Within HISS + one-dimensional multiphonon theory with HSE06 coupling, a pair made of a missing nitrogen atom and silicon-site aluminum in beta-silicon nitride (N site surrounded by 3 Si atoms averaging 1.73 Å away, m_tot(q = +2) = 0 μB, m_tot(q = +1) = 1 μB) (remark: one charge is never the lowest (negative U); such values missed their lab check badly, and real capture can be far faster) is found to have a direct multiphonon hole capture cross-section at room temperature, charge state +1 of 5.6e-21 cm².

Within PBEsol ΔSCF on r²SCAN geometries, yttrium-site vanadium in bixbyite yttrium(III) oxide (charge +2, on the Y site with 6 O at 2.25 to 2.33 Å, atom: O with 1 V at 1.77 Å and 3 Y at 2.49 to 2.55 Å, 1.8 Å from the defect) (remark: such values missed their lab check) is found to have a ΔEB(O 1s) relative to the perfect crystal of 1.54 eV.

A Ta atom (bonded to 5 Cl, and to F of the surface) of intact adsorbed TaCl5 on F-terminated α-cristobalite SiO₂(101) (4.9 F/nm²) (at a coverage of 0.61/nm²) was studied in r²SCAN ΔSCF on r²SCAN+rVV10 geometries (remark: not checked against measurements; less sure for a transition metal in a compound), where its Ta 4f7/2 CLS relative to Ta coordinated to 5 Cl in an isolated TaCl₅ molecule equals -0.53 eV, its Ta 4f7/2 CLS in the initial-state approximation, relative to Ta bonded to 5 Cl in an isolated TaCl₅ molecule equals 0.09 eV and its final-state contribution to the Ta 4f7/2 core-level shift relative to Ta bonded to 5 Cl in gas-phase TaCl₅ equals -0.62 eV.

Within r2SCAN, interstitial Ga in IrO2 (space group P42/mnm) is found to have a net Bader charge of gallium of 1.85 e, a Ga magnetic moment of 0 Bohr magnetons, a relaxation volume of 14.3 Å^3 and a minimum Ga-O distance of 1.88 Å.

A pair made of a missing gallium atom and indium-site tungsten in monoclinic IGZO (InGaZnO₄) (space group P2/m) (ordered-cation cell, In site, coordination number 6 (O), d_avg = 2.19 Å, M = 0 μB (q = 0), M = 1 μB (q = -1), metastable at q = 0) was studied in HISS (remark: the same atoms are lower as another defect), where its configuration-coordinate difference ΔQ between the q = 0 and q = -1 equilibrium geometries equals 3.22 amu^½ Å and its ΔR_max between charge states 0 and -1 equals 0.18 Å.

An O atom (bonded to 1 In and 2 Ga; to 1 In and 3 Ga without the defect; 3.66 Å from the defect) at interstitial H (charge -1; as H on metal; nearest metals Ga at 1.5 Å, Ga at 2.6 Å, Ga at 2.7 Å, In at 2.8 Å and Ga at 3.1 Å) in In-Ga-O in the amorphous phase (In:Ga at. ratio 1:5) was studied in r2SCAN (remark: not checked against measurements; a learned potential made the glass; usually not the lowest form at this charge; includes a lasting rearrangement of the glass; without the cell's charged background, about 0.2 eV higher per unit of positive charge; with the core hole its sign may differ), where its initial-state ΔBE(O 1s) vs. the O mean in the defect-free film equals -0.13 eV and its O 1s BE shift (initial state only, same atom, defective minus pristine) equals -0.25 eV.

A (30-32) slab of hexagonal cobalt (Co) (space group P6₃/mmc) (vicinal, unreconstructed, terrace plane: (10-11), terrace termination: short d12, edge termination: lowest PBEsol energy, min. CN: 8 (Co)) was studied in RPBE on rescaled PBEsol geometries (remark: not checked against measurements), where its specific surface energy equals 2.15 J/m^2. When Co (Fm-3m) is measured, the mean surface energy is 2.282 J/m² (high temperature, near melting point).

Within binary-encounter-Bethe (BEB) theory on Hartree-Fock orbitals with an ωB97M-V threshold, gaseous SiMe2(vinyl) (name: dimethyl(vinyl)silicon) (remark: this method missed its lab check) is found to have a peak electron-impact TICS of 14.3 Å².

Within r²SCAN+rVV10, Pt (isolated adatom) on ZrO₂ (monoclinic, bare (-111) face) (remark: this method missed its lab check on metal adatoms; the adatom is metastable, as it's lower once it enters or rearranges the surface) is found to have an adsorption energy relative to the free atom (negative = bound) of -3.258 eV.

Within RPBE//rev-vdW-DF2, the reaction Pt(Cp)* + O* → Pt* + cyclo[CH(O)CHCHCHCH]* on Pt(111) (remark: this method puts whole depositions too far uphill) is found to have a reaction energy relative to isolated adsorbed species, without coadsorbate interactions of 0.87 eV.

the reaction Hf(CH3O)(MeCp)2(CH3)* → Hf(CH3O)(MeCp)2* + CH3* on Hf/N-terminated HfN(100) was studied in rev-vdW-DF2 (remark: this method puts whole depositions too far uphill), where its reaction energy relative to isolated adsorbed species, without coadsorbate interactions equals -0.16 eV.

Within r²SCAN+rVV10, the reaction TiCl4 → TiCl3* + Cl* (dissociative adsorption) on uncovered Ru(0001) surface (surface supercell of 1.01 nm²) (remark: this method missed its lab check on barriers; a higher saddle may lie on the way; other bonds change too; the saddle covers only a later part of the step; the saddle covers only part of the step) is found to have an Ea,rev of 0.16 eV.